Calculated properties

compound; space group; system; theory; remark; result
α-cristobalite SiO2(101) slab with single (Q3) silanols at a coverage of 4.9 nm⁻²; -; "N atom (in C8H24N4Ta; bonded to 2 C and Ta; accepting an H bond from O; one of 4 alike) of the adsorbed product of the step O-H* + Ta(NMe2)5 → O-Ta(NMe2)4* + HNMe2, coverage 0.61 per nm²"; PBEsol ΔSCF on r²SCAN+rVV10 geometries; "not checked against measurements; the product may have lower forms"; core-level N 1s binding-energy shift (relative to N bonded to 2 C and Ta in gaseous Ta(NMe2)5, the mean over its unlike such atoms) 0.67 eV
wurtzite GaN; -; V_Ga-V_N complex, charge -2, atom: N with 3 Ga at 1.85 to 1.86 Å, 2.1 Å from the defect; PBEsol ΔSCF on r²SCAN geometries; such values missed their lab check; ΔEB(N 1s) relative to the perfect crystal -2.10 eV
Al2O3 on Al0.25Ga0.75N(0001); -; "N atom (bonded to 1 H at 1.02 Å, 1 Al at 1.91 Å and 2 Ga at 1.96 to 1.97 Å; 1.1 Å into the Al0.25Ga0.75N from the interface at the N face (000-1) of Al0.25Ga0.75N) in a stack"; HSE06 ΔSCF; "atoms' shifts narrowly missed their lab check; one small model of the interface; the glass has partly ordered"; nitrogen 1s binding energy minus its average over the interior of the Al0.25Ga0.75N 0.86 eV
am-Al2O3 with a surface OH concentration of 7.2 per nm²; -; "N atom (bonded to H, N and C; donating an H bond to O) of intact adsorbed benzotriazole, coverage 0.90 per nm²"; PBEsol ΔSCF on r²SCAN+rVV10 geometries; "not checked against measurements; one small patch, and a learned potential made the glass; the surface is metastable, as it has a lower form"; core-level N 1s binding-energy shift (relative to N bonded to H, C and N in gaseous benzotriazole) -0.63 eV
hydroxylated (010) surface of β-Ga2O3 with OH densities of 5.8 nm⁻² (terminal) and 5.8 nm⁻² (bridging); -; "N atom (in C6H18HfN3; bonded to 2 C and Hf; one of 2 alike) of the adsorbed product of the step O-H* + Hf(NMe2)4 → O-Hf(NMe2)3* + HNMe2, coverage 0.73 per nm²"; HSE06 ΔSCF on r²SCAN+rVV10 geometries; "not checked against measurements; the product may have lower forms"; N 1s binding energy shift relative to N bonded to 2 C and one Hf in gas-phase TDMAH -0.90 eV
β-Si3N4(0001) with 6.0 NH2 and 6.0 NH per nm²; -; "N atom (in ClH7HfN3Si; bonded to 2 H and Hf; accepting an H bond from N) of the adsorbed product of the step Hf-N-H* + SiH2Cl2 → Hf-N-SiH2Cl* + HCl (earlier: HfCl4 binds at N-H and loses Cl as HCl, then NH3 replaces the grafted group's Cl with NH2, releasing HCl (three times)), coverage 0.67 per nm²"; r²SCAN ΔSCF on r²SCAN+rVV10 geometries; "not checked against measurements; the product may have lower forms"; "ΔBE(N 1s) vs. gas-phase NH3 (reference N bonded to 3 H) -4.28 eV; ΔBE_initial(N 1s) vs. N bonded to 3 H in NH3(g) -1.59 eV; N 1s final-state shift (screening part only) vs. N bonded to 3 H in NH3(g) -2.69 eV"
clean (110)-oriented RuAl surface; -; "N atom (in N2; bonded to N, and to Ru of the surface) of reacted N2O (split into N2 (on Ru) and O (on Al and Ru)), coverage 1.00 per nm²"; r²SCAN ΔSCF on r²SCAN+rVV10 geometries; "not checked against measurements; other products may be lower"; "ΔBE(N 1s) relative to N-bonded N in N2O gas, after adding the adsorbate-free surface work function Φ -3.44 eV; nitrogen 1s binding energy shift excluding final-state relaxation (measured from N bonded to one neighbouring N in N2O vapour, aligned to the vacuum level by adding the adsorbate-free work function) 0.78 eV; final-state term of the N 1s CLS (ref. N bound to N in gas-phase N2O, adsorbate-free surface WF added) -4.22 eV"
clean Cu(111); -; N atom (bonded to C) of intact adsorbed CN, coverage 1.14 per nm²; RPBE ΔSCF on r²SCAN+rVV10 geometries; not checked against measurements; shift in N 1s core ionisation energy (binding energy plus adsorbate-free surface work function) relative to nitrogen attached to 3 H in NH3 gas -4.47 eV
amorphous InGaZnO4 with 6.9 OH per nm²; -; "N atom (bonded to 2 H and C, and to Ga of the surface; donating an H bond to O) of intact adsorbed aniline, coverage 0.86 per nm²"; r²SCAN ΔSCF on r²SCAN+rVV10 geometries; "not checked against measurements; one small patch, and a learned potential made the glass; the surface is metastable, as it has a lower form"; "N 1s core-level shift (CLS) referenced to N bonded to 2 H and C in a free aniline molecule -0.24 eV; initial-state part of the N 1s shift (relative to N bonded to 2 H and C in gaseous aniline) 1.23 eV; final-state (screening) part of the N 1s shift (relative to N bonded to 2 H and C in gaseous aniline) -1.47 eV"
clean Ru(0001); -; "N atom (in H3N2; bonded to 2 H and N, and to Ru of the surface) of the adsorbed product of the step N2H4 → NHNH2* + H* (N2H4 dissociates at a bond to H), coverage 0.99 per nm²"; RPBE ΔSCF on r²SCAN+rVV10 geometries; "not checked against measurements; the product may have lower forms"; EB(N 1s) + Φ(adsorbate-free surface) − EB(N 1s, N bonded to 2 H and N in N2H4 gas) -0.59 eV
Si3N4 capped with SiO2; -; "N atom (bonded to 2 Si at 1.62 to 1.65 Å with an angle of 140°; 3.2 Å from the defect's centre; 2.5 Å into the amorphous Si3N4 from the interface) at a Si dangling bond (backed by two N and one O) (charge -1; 0.2 Å into the amorphous Si3N4 from the interface) in a stack"; PBEsol ΔSCF on HSE06 geometries; "atoms' shifts narrowly missed their lab check; one small model of the interface"; "N 1s XPS peak shift toward higher binding energy from the average position inside the amorphous Si3N4 before the defect is introduced -2.20 eV; initial-state term of the N 1s XPS chemical shift, measured from the mean peak position within the amorphous Si3N4 layer of the model without the defect -2.13 eV; ΔBE(N 1s), final-state component, w.r.t. avg. BE inside defect-free a-Si3N4 -0.07 eV"
(111)-oriented CoSi2 with a bare surface ending in the atomic planes Si, Co, Si; -; N atom (bonded to 2 C and Hf) of intact adsorbed Hf(NEtMe)4, coverage 0.91 per nm²; PBEsol ΔSCF on r²SCAN+rVV10 geometries; "not checked against measurements; the hole is probably overscreened in this small cell"; core-level N 1s binding-energy shift (relative to N bonded to 2 C and Hf in gaseous Hf(NEtMe)4, after adding the adsorbate-free surface's work function) 0.54 eV
hydroxylated (-111) surface of monoclinic HfO2 with 2.3 terminal and 2.3 bridging OH groups per nm²; -; "N atom (in C2H7N, which has no bond to the surface; bonded to H and 2 C) of reacted Hf(NMe2)4 (split into C6H18HfN3 (on Hf and O) and C2H7N (with H from the slab, with no bond to the surface)), coverage 0.76 per nm²"; r²SCAN ΔSCF on r²SCAN+rVV10 geometries; "not checked against measurements; other products may be lower"; "N 1s binding energy shift relative to N bonded to 2 C and one Hf in gas-phase TDMAH 1.16 eV; ΔBE_initial(N 1s) relative to N bound to 2 C and Hf in gas-phase TDMAHf 1.28 eV; N 1s binding-energy shift due to final-state effects, relative to nitrogen bonded to 2 C and Hf in gaseous tetrakis(dimethylamido)hafnium -0.12 eV"
clean Ir(111); -; "N atom (in NH2; bonded to 2 H, and to 2 Ir of the surface) of the adsorbed product of the step NH3 → NH2* + H* (NH3 dissociates at a bond to H), coverage 0.98 per nm²"; RPBE ΔSCF on r²SCAN+rVV10 geometries; "not checked against measurements; the product may have lower forms"; shift in N 1s core ionisation energy (binding energy plus adsorbate-free surface work function) relative to nitrogen attached to 3 H in NH3 gas -1.70 eV
clean Rh(111); -; "N atom (in C6H14NSi; bonded to 2 C and Si) of reacted SiH3(NiPr2) (split into C6H14NSi (on Rh) and 3 × H (on Rh)), coverage 1.01 per nm²"; r²SCAN ΔSCF on r²SCAN+rVV10 geometries; "not checked against measurements; other products may be lower"; "N 1s XPS chemical shift vs. N bonded to 2 C and Si in the free SiH3(NiPr2) molecule, corrected by adding the work function of the surface without the adsorbate -0.66 eV; initial-state part of the N 1s shift (relative to N bonded to 2 C and Si in gaseous SiH3(NiPr2), after adding the adsorbate-free surface's work function) 1.57 eV; final-state (screening) part of the N 1s shift (relative to N bonded to 2 C and Si in gaseous SiH3(NiPr2), after adding the adsorbate-free surface's work function) -2.23 eV"
N-incorporated SiO2 on 4H-SiC(11-20); -; "N atom (bonded to 3 Si at 1.73 to 1.89 Å; 1.9 Å from the defect's centre; 0.9 Å into the 4H-SiC from the interface) at a Si dangling bond (backed by two C and one N) (charge -1; 0.4 Å into the 4H-SiC from the interface) in a stack"; r²SCAN ΔSCF on HSE06 geometries; "atoms' shifts narrowly missed their lab check; one small model of the interface"; N 1s core-level shift (CLS) referenced to the same atom in the defect-free cell -1.20 eV
Si3N4 on polar Al0.25Ga0.75N surfaces; -; "N atom (bonded to 1 H at 1.02 Å and 3 Si at 1.79 to 1.90 Å; 3.5 Å from the defect's centre; 3.2 Å into the amorphous Si3N4 from the interface at the metal face (0001) of Al0.25Ga0.75N) at an N vacancy (charge -1; 3.4 Å into the amorphous Si3N4 from the interface at the metal face (0001) of Al0.25Ga0.75N) in a stack"; HSE06 ΔSCF; "atoms' shifts narrowly missed their lab check; one small model of the interface"; N 1s core-level shift (CLS) referenced to the same atom in the defect-free cell 1.69 eV
clean Mo(110); -; N atom (bonded to 4 Mo of the surface) of reacted NF3 (split into N (on Mo) and 3 × F (on Mo)), coverage 0.89 per nm²; RPBE ΔSCF on r²SCAN+rVV10 geometries; "not checked against measurements; other products may be lower"; shift in N 1s core ionisation energy (binding energy plus adsorbate-free surface work function) relative to nitrogen attached to 3 F in NF3 gas -12.74 eV
clean W(110); -; "N atom (in C8H22MoN4; bonded to 2 C and Mo) of reacted Mo(NMe2)4 (split into C8H22MoN4 (on W) and 2 × H (on W)), coverage 0.88 per nm²"; PBEsol ΔSCF on r²SCAN+rVV10 geometries; "not checked against measurements; other products may be lower; a charge-transfer final state, so the main line may lie higher"; core-level N 1s binding-energy shift (relative to N bonded to 2 C and Mo in gaseous Mo(NMe2)4, after adding the adsorbate-free surface's work function) -0.88 eV
bare InP(110); -; "N atom (in C6H18HfN3; bonded to 2 C and Hf, and to In of the surface) of the adsorbed product of the step Hf(NMe2)4 → Hf(NMe2)3* + NMe2*, coverage 0.68 per nm²"; r²SCAN ΔSCF on r²SCAN+rVV10 geometries; "not checked against measurements; the product may have lower forms"; "N 1s binding energy shift relative to N bonded to 2 C and one Hf in gas-phase TDMAH 0.65 eV; ΔBE_initial(N 1s) relative to N bound to 2 C and Hf in gas-phase TDMAHf 2.33 eV; N 1s binding-energy shift due to final-state effects, relative to nitrogen bonded to 2 C and Hf in gaseous tetrakis(dimethylamido)hafnium -1.68 eV"
wurtzite AlN; -; Si_Al-V_Al complex, charge -2, atom: N with 3 Al at 1.78 to 1.80 Å, 2.1 Å from the defect; r²SCAN ΔSCF; such values missed their lab check; "ΔEB(N 1s) relative to the perfect crystal -2.64 eV; initial-state contribution to the N 1s core-level shift relative to the perfect crystal -2.56 eV; final-state relaxation contribution to the N 1s BE shift from the perfect-lattice value -0.08 eV"
bare C54-phase TiSi2(001); -; N atom (bonded to O, and to 2 Si and Ti of the surface) of intact adsorbed NO, coverage 0.64 per nm²; r²SCAN ΔSCF on r²SCAN+rVV10 geometries; "not checked against measurements; the thin slab distorts; the surface is metastable, as it has a lower form; at best metastable, as a reacted form is lower"; "shift in N 1s core ionisation energy (binding energy plus adsorbate-free surface work function) relative to nitrogen attached to 3 H in NH3 gas -3.10 eV; initial-state component of the N 1s XPS chemical shift with respect to N coordinated by 3 H in gaseous NH3, after addition of the adsorbate-free substrate's work function 2.19 eV; relaxation contribution to the N 1s chemical shift relative to N bonded to 3 H in the free NH3 molecule, after addition of the adsorbate-free substrate's work function -5.29 eV"
Si3N4 on (111) silicon; -; "N atom (bonded to 3 Si at 1.72 to 1.79 Å; 0.0 Å from the defect's centre; 5.1 Å into the amorphous Si3N4 from the interface) at an N dangling bond (backed by three Si) (charge -1; 5.1 Å into the amorphous Si3N4 from the interface) in a stack"; r²SCAN ΔSCF on HSE06 geometries; "atoms' shifts narrowly missed their lab check; one small model of the interface"; N 1s core-level shift (CLS) referenced to the same atom in the defect-free cell -2.69 eV
clean, distorted cubic TaN(100) surface; -; "N atom (in N2; bonded to N) of reacted N2O (split into N2 (on Ta) and O (on Ta)), coverage 0.65 per nm²"; RPBE ΔSCF on r²SCAN+rVV10 geometries; "not checked against measurements; the thin slab distorts; the surface is metastable, as it has a lower form; the slab is probably too thin, so it may be 0.4 eV off; other products may be lower"; core-level N 1s binding-energy shift (relative to N bonded to N and O in gaseous N2O, after adding the adsorbate-free surface's work function) -9.99 eV
monoclinic HfZrO4; Pc, #7; C_O-N_O complex, polar orthorhombic phase, Hf and Zr in alternate (001) planes, charge +3, on the O site with 2 Hf at 2.04 to 2.13 Å and 1 Zr at 2.17 Å and the O site with 2 Hf at 2.13 to 2.25 Å and 2 Zr at 2.13 to 2.26 Å, atom: N with 1 C at 1.31 Å, 2 Hf at 2.22 to 2.45 Å and 2 Zr at 2.27 to 2.64 Å, part of the defect; HSE06 ΔSCF on r²SCAN geometries; such values missed their lab check; N 1s core-level shift with respect to N_O in the -1 charge state 3.36 eV
Si(100)(2×1) with 0.5 ML OH and 0.5 ML H paired on each dimer, with OH confined to one side of the row; -; "N atom (in C11H24N3Zr; bonded to H, 2 C and Zr) of reacted ZrCp(NMe2)3 (turned into C11H24N3Zr (with H from the slab, on O)), coverage 0.85 per nm²"; HSE06 ΔSCF on r²SCAN+rVV10 geometries; "not checked against measurements; other products may be lower"; XPS chemical shift of N 1s relative to nitrogen bonded to 2 C and Zr in gaseous cyclopentadienyl tris(dimethylamino)zirconium 2.19 eV
diamond (C); -; N_i center, charge -1, atom: N with 3 C at 1.27 to 1.38 Å, part of the defect; PBEsol ΔSCF on r²SCAN geometries; such values missed their lab check; N 1s core-level shift with respect to N_C in the +1 charge state -6.26 eV
(-111)-oriented monoclinic ZrO2 after surface hydroxylation (4.5 × 10¹⁴ OH/cm² in bridging sites); -; "N atom (in C6H17N2OZr; bonded to 2 C and Zr, and to Zr of the surface) of the adsorbed product of the step O-Zr(NEtMe)3* + H2O → O-Zr(NEtMe)2(OH)* + HNEtMe (earlier: Zr(NEtMe)4 binds at O-H and loses NEtMe as HNEtMe), coverage 0.75 per nm²"; HSE06 ΔSCF on r²SCAN+rVV10 geometries; "not checked against measurements; the product may have lower forms"; N 1s core-level shift (CLS) referenced to N bonded to 2 C and Zr in a free Zr(NMeEt)4 molecule 0.14 eV
SiO2 on polar Al0.25Ga0.75N surfaces; -; "N atom (bonded to 1 Al at 1.90 Å and 3 Ga at 1.95 to 1.96 Å; 5.9 Å into the Al0.25Ga0.75N from the interface at the N face (000-1) of Al0.25Ga0.75N) in a stack"; PBEsol ΔSCF on HSE06 geometries; "atoms' shifts narrowly missed their lab check; one small model of the interface"; "nitrogen 1s binding energy minus its average over the interior of the Al0.25Ga0.75N 0.02 eV; initial-state contribution to the N 1s core-level shift relative to the mean line inside the Al0.25Ga0.75N 0.02 eV; final-state contribution to the N 1s core-level shift relative to the mean line inside the Al0.25Ga0.75N 0.00 eV"
Si3N4 on polar GaN surfaces; -; "N atom (bonded to 3 Si at 1.72 to 1.79 Å; 5.7 Å into the amorphous Si3N4 from the interface at the Ga face (0001) of GaN) in a stack"; HSE06 ΔSCF; "atoms' shifts narrowly missed their lab check; one small model of the interface; includes this model's interface dipole"; nitrogen 1s binding energy minus its average over the interior of the GaN 0.34 eV
bixbyite In2O3; Ia-3; N on O's site next to interstitial H, charge 0, atom: N with 1 H at 1.03 Å, 4 In at 2.16 to 2.49 Å and 1 O at 2.79 Å, part of the defect; PBEsol ΔSCF on r²SCAN geometries; such values missed their lab check; N 1s core-level shift with respect to N_O in the -1 charge state 1.35 eV
h-BN; P63/mmc; C on N's site, at the measured lattice, charge -1, atom: N with 3 B at 1.42 to 1.47 Å, 2.5 Å from the defect; HSE06 ΔSCF on r²SCAN geometries; such values missed their lab check; ΔEB(N 1s) relative to the perfect crystal -1.34 eV